First-principles data

Calculations on the reaction N-H* + YCp3 → N-Y(C5H5)2* + CpH (first ligand exchange) on β-Si3N4(0001) with respective NH2 and NH surface densities of 6.0 and 6.0 nm⁻² (computational cell spanning 1.50 nm^2) with transition-state theory on rev-vdW-DF2//r²SCAN+rVV10 (remark: r2SCAN+rVV10 missed its lab check on barriers) yield a decadic logarithm of the unimolecular rate constant (s⁻¹) for reaction of the adsorbed complex at 100 °C of -7.8, a decadic logarithm of the unimolecular rate constant (s⁻¹) for reaction of the adsorbed complex at 200 °C of -3.5, a decadic logarithm of the unimolecular rate constant (s⁻¹) for reaction of the adsorbed complex at 300 °C of -0.7 and a decadic logarithm of the unimolecular rate constant (s⁻¹) for reaction of the adsorbed complex at 400 °C of 1.2.
Calculations on Lu on Hf's site next to Zr on Hf's site in monoclinic HfO2 (P21/c) (charge +1, spin 1, about C1 symmetry, nucleus: Zr with 7 O at 2.07 to 2.18 Å, part of the defect, 3.69 Å from the atom with the most spin) with DD-PBE0 on HSE06 geometries yield an e²qQ/h (⁹¹Zr) of -36.4 MHz and a ∫(ρ↑ − ρ↓) dV over the atom's Voronoi cell of -0.021 electrons.
With r²SCAN, we obtain for Si3Ge (P-4m2) with V on 2.08% of the Si sites (7.5×10²⁰ cm⁻³) (ordered alloy, periodic array of neutral dopants, site beside 2 Si and 2 Ge, at the undoped r2SCAN lattice, site symmetry mm2, no spin-orbit coupling) (remark: not checked against measurements; another form is close in energy, and other methods may prefer it) a calculated center of gravity of the majority-spin in-gap impurity band relative to the valence-band maximum of 0.28 eV, a calculated lower edge of the majority-spin in-gap impurity band relative to the VBM of 0.16 eV, a calculated majority-spin in-gap impurity band maximum above the valence band edge of 0.36 eV, an in-gap impurity band filling (majority spin) of 1 %, a degree of localisation on V of the majority-spin impurity band in the gap of 84 % and a fraction of the majority-spin in-gap impurity band localized on the nearest neighbors of V of 3 %.
With DD-r²SCAN, we obtain for gallium on the germanium site adjacent to gallium on the germanium site in tetragonal germania (energetically preferred configuration in each charge state) (remark: the supercell may bias an open shell's anisotropy; not checked against measurements) a change in formation energy per unit tensile biaxial strain in the (001) plane for charge state -1 with the Fermi level at the valence band maximum of -126 meV/% and a slope of defect formation energy vs. tensile strain, uniaxial stress along [100], charge -1, Fermi level at the valence band edge of -33 meV/%.
With r²SCAN on r²SCAN+rVV10 geometries, we obtain for the reaction Si-OH + HBr → Si-Br + H2O of one molecule with one Si-OH bond in amorphous SiO2 with one OH group to six Si (modelled as Si36O75H6) (mean over 3 typical bonds) (remark: barely checked against measurements; the glass is a bond-switching model; probably about 0.2 eV too low, to judge by coupled cluster on molecules; a higher saddle may lie on the way; at some sites it includes a lasting rearrangement of the glass; at some sites a higher saddle may lie on the way) a TS energy (relative to the isolated molecule and bare glass) of 1.32 eV.
With HISS + transition-state theory with r²SCAN prefactors, we obtain for interstitial H in amorphous In-Ga-Zn oxide (In:Ga:Zn = 2:1:3) (162-atom sample no. 1) (remark: a learned potential made the glass; the activation energy is too high, to judge by measurements) a log10 of the defect diffusion coefficient in cm²/s for charge state +1 at 100 °C of -20.8, a log10 of the defect diffusion coefficient in cm²/s for charge state +1 at 200 °C of -16.7 and a log10 of the defect diffusion coefficient in cm²/s for charge state +1 at 300 °C of -14.0.
With harmonic transition-state theory on RPBE//rev-vdW-DF2, we obtain for the reaction Al(N(CH3)2)Cl2* → AlCl2* + N(CH3)2* on Al/Cu-terminated η2-CuAl(001) (axes b < c < a) a base-10 logarithm of the forward reaction rate constant in s⁻¹ at 200 °C of 1.6, a base-10 logarithm of the forward reaction rate constant in s⁻¹ at 300 °C of 3.8, a base-10 logarithm of the forward reaction rate constant in s⁻¹ at 400 °C of 5.3, a log10 of the reverse reaction rate per site in s⁻¹ at unit coverages and 300 °C of 9.5 and a log10 of the reaction probability per incident gas molecule at 300 °C of -2.0.
With HSE06 on r²SCAN geometries, we obtain for an O atom (bonded to 2 Ga and 2 Zn; 3.74 Å from the defect) at an O vacancy (charge 0; the missing O was bonded to 1 Ga and 3 Zn; nearest metals Ga at 1.5 Å, Zn at 1.6 Å, Zn at 2.7 Å, Zn at 2.8 Å and Zn at 3.1 Å) in amorphous Ga-Zn oxide (Ga:Zn = 1:5) (remark: such values missed their lab check; a learned potential made the glass) a ¹⁷O quadrupolar coupling constant C_Q of 4.24 MHz.
Calculations on the surface reaction AlI_ad → Al_ad + I_ad on the Al termination of NiAl(100) with harmonic transition-state theory on r²SCAN+rVV10//rev-vdW-DF2 (remark: the same calculation in rev-vdW-DF2 missed its lab check on barriers) yield a base-10 logarithm of the forward reaction rate constant in s⁻¹ at 200 °C of 9.4, a base-10 logarithm of the forward reaction rate constant in s⁻¹ at 300 °C of 9.9, a base-10 logarithm of the forward reaction rate constant in s⁻¹ at 400 °C of 10.3, a log10 of the reverse reaction rate per site in s⁻¹ at unit coverages and 300 °C of 5.0 and a log10 of the reaction probability per incident gas molecule at 300 °C of 0.0.
Calculations on the reaction (CH3)2NNH2* → N(CH3)2* + NH2* on Ru(0001) precovered with 2.9 tmm per nm² (1.02 nm² cell, tmm: trimethylenemethane) with harmonic transition-state theory on rev-vdW-DF2 (remark: this method missed its lab check on clean surfaces' barriers; may be too fast, as any rise to the separated fragments isn't counted) yield a base-10 logarithm of the forward reaction rate constant in s⁻¹ at 200 °C of 7.6, a base-10 logarithm of the forward reaction rate constant in s⁻¹ at 300 °C of 8.5 and a base-10 logarithm of the forward reaction rate constant in s⁻¹ at 400 °C of 9.1.
Calculations on polar Pca2₁ HfO2 with cation-site fractions of 6.25% Ba and 6.25% W (σ = 0, one Hf28Ba2W2O64 SQS supercell, coherent polarization reversal with polar/spacer layer exchange) with r²SCAN+rVV10 (remark: this method missed its lab check; another path to the same state is lower; real films switch at far lower fields) yield an ideal coercive field from the steepest point of the switching energy profile, forward of 6.1 MV/cm and an ideal coercive field from the steepest point of the switching energy profile, backward of 9.4 MV/cm.
Calculations on Be on Si's site next to N on C's site in 4H-SiC (P63mc) (4H polytype, charge 0, spin 1/2, on the hexagonal site of C and the hexagonal site of Si, about Cs symmetry, nucleus: C with 4 Si at 1.88 to 1.89 Å, 2.98 Å from the atom with the most spin) with r²SCAN on HSE06 geometries (remark: in a test radical the isotropic part was over 25% off the all-electron value) yield an isotropic HFCC for ¹³C of 10.4 MHz and a ¹³C anisotropic hyperfine parameter b (A∥ = a + 2b) of 4.45 MHz.